HSEsol gives monoclinic KLaSiS$_4$ (#4) a theoretical smallest valence-to-conduction band separation at the same k-point of 3.67 eV, a crystal density of 3.11 g cm⁻³ and a decomposition energy (negative if stable) of -44 meV per atom. Measurements on KLaSiS4 (monoclinic) find a density of 3.127 g/cm³ (single crystal, from X-ray cell).